Formula; Space group; System; Theory; Remark; Result
beta-USi2; -; (10-10) plane strained biaxially by +3%; PBEsol+SOC; -; "density of electronic states g(E) within roughly 0.2 eV on either side of the Fermi level 1.861 states/eV per atom; largest local spin magnetic moment μ_spin 1.002 Bohr magnetons; maximum absolute site-resolved orbital moment m_orb 1.459 Bohr magnetons"
Sc9Al3N2; P-3m1; at 16 GPa; TM; -; average volume per atom 16.1 Å³ per atom
Sc-Pd-Cu compound Sc2PdCu; Fm-3m; -; vdW-DF3-opt1; -; average volume per atom 17.0 Å³ per atom
yttrium scandium thallium sulfide YScTl2S4; P2/m; -; PBEsol; -; "orientationally averaged effective hole mass (harmonic average) 0.298 m_0; arithmetic mean of the Voigt and Reuss shear moduli 31.08 GPa; Young's modulus (Voigt–Reuss–Hill average) 78.27 GPa; Poisson's ratio νH in the Hill approximation 0.259; longitudinal acoustic velocity (polycrystalline average) 4.030 km s⁻¹"
LuClAt2; R3m; -; rev-vdW-DF2; -; heat of formation -1.46 eV per atom
HfZr2S3Se3; R3; uniaxial [11-20] strain of -1%; rev-vdW-DF2; -; "orientationally averaged effective hole mass (harmonic average) 0.283 m_0; strain energy per atom 0.915 meV/atom; uniaxial stress σ (positive in tension) -1.173 GPa"
PbZnS2O8; P-3; on the lattice of BaZnS2O8; RS-DDH; -; calculated direct gap Eg,dir 7.399 eV
lanthanum nickel platinum oxide La2NiPtO6; C2/m; UUD spin structure; HSE06; -; calculated Eg 3.45 eV
Cu2SiSe4; I-42m; (110) plane strained biaxially by +2.4%; r2SCAN; -; average volume per atom 22.5 Å³ per atom
Pt-Au-Bi compound PtAuBi2; P-3m1; -; PBEsol; -; wavenumber of the lowest-lying optical phonon at the Brillouin zone centre (negative if imaginary) 59.60 1/cm
Cd2Zn2Hg2S3Se3; P1; -; HSE06; -; calculated Eg 1.33 eV
Cu-Ni-In compound CuNi2In; I-4m2; -; PBEsol+DMFT; -; calculated Eg 0.00 eV
Pr2SeH4; R-3m; -; r2SCAN; -; average volume per atom 14.2 Å³ per atom
MnPd4Pt; C2/m; +3% biaxial strain in the (001) plane; PBEsol; -; total magnetic moment per atom 0.00 μB/atom
C9H9ClO3; P21; -; rVV10; doubtful; me* 6.16 m_0
wolframite-type MgWO4; -; uniaxial [010] strain of -1%; PBEsol; -; me* 2.39 m_0
EuCo4As3; P4/mmm; -; MACE-MPA-0 (machine-learned potential); -; "second-order elastic constant C44 42.32 GPa; Poisson's ratio νH in the Hill approximation 0.310; longitudinal acoustic velocity (polycrystalline average) 4.414 km s⁻¹; S-wave velocity of the polycrystalline material 2.314 km s⁻¹; θD^el 305.6 K"
Ta-Cr-Ag compound Ta2CrAg; P4/mmm; -; MACE-MPA-0 (machine-learned potential); "doubtful: it relaxed to a cell whose proportions differ from the given one's by over 8%; without LO-TO splitting"; highest Γ-point phonon frequency 176 1/cm
TiAuTl2; P4/mmm; -; LDA; -; average volume per atom 19.4 Å³ per atom
Li4In2Al2Se3S5; P1; (100) plane strained biaxially by +0.5%; PBEsol; doubtful; orientationally averaged effective hole mass (harmonic average) 0.627 m_0
ordered Mg0.125Zn0.875O; P3m1; -; MACE-MPA-0 (machine-learned potential); -; heat of formation -1.72 eV per atom
calcium tantalum oxide Ca2TaO3; Immm; -; r2SCAN; -; average volume per atom 12.3 Å³ per atom
RuZr5N5; C2/m; +3% uniaxial strain along [100], other dimensions held; rMS-RPBEl; -; density of electronic states g(E) within roughly 0.4 eV on either side of the Fermi level 0.533 states/eV per atom
lead tin sulfide Pb2SnS3; Amm2; uniaxially strained by -1.5% along [001], zero transverse strain; r²SCAN+rVV10; -; "average nearest-neighbor distance 2.646 Å; smallest first-neighbour distance of tin 2.523 Å; maximum first-shell bond length around tin 2.523 Å"